First-principles data

DFT-r2SCAN gives monoclinic La4Rh in Pm, No. 6 a magnetisation of 0.043 T and a spin polarisation at Fermi level of 0.0 %.
DFT-r2SCAN predicts that tetragonal ScMnCu4Ga2 in P4/mmm, No. 123 has a magnetisation of 0.41 T and a spin polarisation at Fermi level of -17 %.
DFT-r2SCAN predicts that orthorhombic Fe2Co3Ni in Cmmm, No. 65 has a magnetisation of 2.07 T and a spin polarisation at Fermi level of -55 %.
r2SCAN+rVV10 predicts that monoclinic MnTi2Te6 in C2/m, No. 12 has a magnetisation of 0.17 T and a spin polarisation at Fermi level of 51 %.
DFT-r2SCAN predicts that Y2TaMnSi2 in P-4m2 has a magnetisation of 0.32 T and a spin polarisation at Fermi level of 19 %.
DFT-r2SCAN gives CoNi14Pt in Amm2 a magnetisation of 0.83 T and a spin polarisation at Fermi level of -75 %.
DFT-r2SCAN predicts that orthorhombic ScAmO3 in Pnma, No. 62 has a magnetisation of 1.09 T.
DFT-r2SCAN predicts that orthorhombic AmPN3 in C222_1, No. 20 has a magnetisation of 0.88 T and a spin polarisation at Fermi level of 100 %.
DFT-r2SCAN predicts that orthorhombic RhPt3 in Pmmm, No. 47 has a magnetisation of 0.41 T and a spin polarisation at Fermi level of 9 %.
r2SCAN+U+rVV10 gives tetragonal Cs2CdCrBr6 in I4/mmm, No. 139 a magnetisation of 0.15 T.
DFT-r2SCAN predicts that CrPd14In in P4/mmm has a magnetisation of 0.12 T and a spin polarisation at Fermi level of 35 %.
r2SCAN+rVV10 gives UH2Cl2 in R-3m a magnetisation of 0.29 T.
DFT-r2SCAN predicts that hexagonal Hf3Ti3Sn in P6_3/m, No. 176 has a magnetisation of 0.018 T and a spin polarisation at Fermi level of 7 %.
DFT-r2SCAN gives Ni3Rh in C2/m a magnetisation of 0.81 T and a spin polarisation at Fermi level of -66 %.
r2SCAN+rVV10 predicts that UHfSe4 in C2/m has a magnetisation of 0.14 T and a spin polarisation at Fermi level of 100 %.
r2SCAN+U+rVV10 predicts that trigonal RbTlWBr6 in P-31c, No. 163 has a magnetisation of 0.070 T.